Computed values

Q: What does HISS give for oxygen-vacancy–nitrogen complex near the amorphous HfO2/amorphous SiO2 interface (model no. 2) (1.0 Å into the a-HfO2 from interface 1) (remark: one site in one model; a lower structure may be missing; includes a wider rearrangement of the stack; an unsure charge correction; not checked against measurements)?
A: The detachment energy of nitrogen as a free atom when the Fermi level lies at the valence band edge of amorphous HfO2 is 8.55 eV.

Q: What does r2SCAN give for O-deficient site (V_O) with added N close to the a-Al2O3/a-InGaZnO4 interface (6.6 Å into the a-InGaZnO4 from interface 2) (remark: one site in one model; a lower structure may be missing; the defect moves or rebonds away from this site; includes a wider rearrangement of the stack; an unsure charge correction; not checked against measurements)?
A: The detachment energy of nitrogen as a free atom when the Fermi level lies at the valence band edge of amorphous InGaZnO4 is 6.08 eV and the E_bind of N (isolated-atom reference, positive = stable against loss of the atom), E_F at mid-gap of amorphous InGaZnO4 is 3.82 eV.

Q: What does HSE06 give for an O vacancy with added N near the interface of amorphous Hf0.5Zr0.5O2 on amorphous SiO2 (1.2 Å into the amorphous Hf0.5Zr0.5O2 from interface 1) (remark: one site in one model; a nearby site is lower; a lower state of another sort isn't counted; a lower structure may be missing; the passivant doesn't stay bonded at the defect; includes a wider rearrangement of the stack; an unsure charge correction; not checked against measurements)?
A: The detachment energy of nitrogen as a free atom when the Fermi level lies at the valence band edge of amorphous Hf0.5Zr0.5O2 is 9.27 eV.

Q: What does r2SCAN give for an O vacancy with added N near the interface of amorphous SiO2 on amorphous InGaZnO4 (6.3 Å into the amorphous InGaZnO4 from interface 2) (remark: one site in one model; not checked against measurements)?
A: The E_b(N) at constant q = 0 (vs. free N atom, E_b > 0 means bound) is 3.90 eV.

Task: estimate the HSE06 result for O-deficient site (V_O) with added N close to the a-La2O3/a-SiO2 interface (0.5 Å into the a-La2O3 from interface 1) (remark: one site in one model; a nearby site is lower; a lower state of another sort isn't counted; a lower structure may be missing; includes a wider rearrangement of the stack; not checked against measurements).
Answer: E_b(N) at constant q = +2 (vs. free N atom, E_b > 0 means bound) 5.62 eV

Task: estimate the r2SCAN result for O-deficient site (V_O) with added N close to the a-Al2O3/a-InGa3Zn2O8 interface (0.8 Å into the a-InGa3Zn2O8 from interface 2) (remark: one site in one model; a lower structure may be missing; the passivant doesn't stay bonded at the defect; includes a wider rearrangement of the stack; an unsure charge correction; not checked against measurements).
Answer: detachment energy of nitrogen as a free atom when the Fermi level lies at the valence band edge of amorphous InGa3Zn2O8 4.87 eV and E_bind of N (isolated-atom reference, positive = stable against loss of the atom), E_F at mid-gap of amorphous InGa3Zn2O8 2.31 eV

Task: estimate the HSE06 result for a near-interface V_O–N defect in the a-SiO2/β-Ga2O3(-201) stack (1.0 Å inside β-phase Ga2O3 from interface #1) (remark: one site in one model; the passivant doesn't stay bonded at the defect; includes a wider rearrangement of the stack; not checked against measurements).
Answer: binding energy (positive if bound) relative to a free N atom (Fermi level at the VBM of β-Ga2O3) 7.50 eV

Task: estimate the HISS result for an O vacancy with added N near the interface of amorphous HfO2 on amorphous In3GaZn2O8 (6.4 Å into the amorphous In3GaZn2O8 from interface 1) (remark: one site in one model; a lower structure may be missing; the defect moves or rebonds away from this site; includes a wider rearrangement of the stack; its depth differs with its charge; not checked against measurements).
Answer: detachment energy of nitrogen as a free atom when the Fermi level lies at the valence band edge of amorphous In3GaZn2O8 6.20 eV and E_bind of N (isolated-atom reference, positive = stable against loss of the atom), E_F at mid-gap of amorphous In3GaZn2O8 1.72 eV